First-principles data

r2SCAN+rVV10 gives Ag₃IBr₃Cl (Aem2) a net magnetic moment μ of 0.00 μB/atom.
r2SCAN gives LiBiSe₂ (I4₁/amd) a ΔH_f of -0.79 eV per atom.
HSE06 gives HgPtS2 (P21/c) a theoretical electronic band gap of 2.03 eV.
r2SCAN+rVV10 predicts that La₃P₂I (Immm) has a net magnetic moment μ of 0.00 μB/atom.
Boltzmann equation in r2SCAN+rVV10 predicts that Sn2SeS3 (R-3m) (temperature: 300) has a BTE-calculated mean phonon thermal conductivity κ_ph at 300 K using the r²SCAN functional of 7.93 W/m-K, a r2SCAN BTE mode-averaged phonon linewidth normalized by frequency at 300 K of 1.9 % and a wave-like tunneling fraction of the lattice thermal conductivity at 300 K from the Boltzmann transport equation with r2SCAN of 3 %.
r2SCAN+rVV10 predicts that LiSbS₂ (Fd3̄m) has a net magnetic moment μ of 0.00 μB/atom.
r2SCAN predicts that RbK₂AsO₄ (I4̄2m) has an atomic volume of 19.2 A^3/atom.
r2SCAN+rVV10 predicts that KSnSb (R3m) has a m_e* of 0.29 m_0.
HSE06 gives CaCdGe2N4 (I-4) a theoretical direct band gap of 2.68 eV.
HSE06 gives BaAg₂S₂ (P3̄m1) a theoretical direct band gap of 1.96 eV.
r2SCAN+rVV10, averaged at 300 K gives NbSe₂I₂ (C2/m) a mean hole effective mass m_h* of 2.01 m_0.
r2SCAN gives Ba₂OF₂ (P3̄m1) a density ρ of 5.39 g cm⁻³, a ΔE vs. competing phases of 43 meV/atom and a cohesive energy of 5.30 eV per atom.
r2SCAN gives ZrSiS (P4/nmm) a hyperbolic bandwidth of 0.34 eV, a metric chroma (C*) of 3, a L* value of 73, a CIE a* of -1, a CIELAB yellow-blue coordinate b* of 2 and a lowest plasma energy E_p over electric-field directions of 1.07 eV.
r2SCAN predicts that Sc₂GaO₃(BO₃) (P2₁/m) has a density ρ of 3.85 g cm⁻³, a ΔE vs. competing phases of 30 meV/atom and a cohesive energy of 6.51 eV per atom.
r2SCAN+rVV10 predicts that hexagonal Rb3Sb (P63/mmc) has an atomic volume of 47.9 A^3/atom.
r2SCAN+rVV10 gives CsPbPS4 (Pnma) a lowest optical phonon frequency of -38 cm-1 and a frequency of the highest optical mode at the Γ point (LO–TO splitting included) of 586 cm-1.